{"compound": "Ca2VAsO7", "space_group": "Cm", "system": "+1% uniaxial strain along [100]", "method": "r2SCAN+D3(BJ)", "remark": "without LO-TO splitting", "top zone-centre optical mode [cm⁻¹]": 936}
{"compound": "trigonal BeHSbSr", "space_group": "P3m1", "method": "PET-MAD-S 1.6 (machine-learned potential)", "remark": "without LO-TO splitting", "top zone-centre optical mode [cm⁻¹]": 1517}
{"compound": "tetragonal Ag3Au", "space_group": "I4/mmm", "system": "ε_biax = -2% in the (001) plane", "method": "EAM (force field)", "remark": "without LO-TO splitting", "top zone-centre optical mode [cm⁻¹]": 172}
{"compound": "triclinic AlGaIn2Se6", "space_group": "P1", "method": "r²SCAN", "remark": "without LO-TO splitting", "top zone-centre optical mode [cm⁻¹]": 402}